Computed values

1. BiMg2VO6 in Cmcm, no. 63: DFT-r2SCAN ΔE_f -2.48 eV per atom
2. CaCr4C4(110) surface in I4/m, no. 87: r²SCAN+rVV10 surface energy per unit area 2.11 J m-2
3. Pt7InGe2(001) surface in I4/mmm, no. 139, slab: large: RPBE H adsorption energy (RPBE) -0.35 eV, energy of adsorption of OOH (GGA-RPBE) 3.35 eV, RPBE adsorption energy of H relative to that of OOH -3.71 eV
4. MgGaAlO4(101) surface in Imma, no. 74: DFT-r2SCAN surface energy per unit area 2.11 J m-2